{"formula": "Na2SiTeO6", "sg": "R3", "xc": "DFT-PBEsol", "lowest ω_opt(Γ) (< 0 if imaginary) [cm^-1]": 185.9, "ε∞ (isotropic average)": 3.225, "polarization-averaged long-wavelength refractive index": 1.796, "optical anisotropy Δn (ne − no)": -0.232}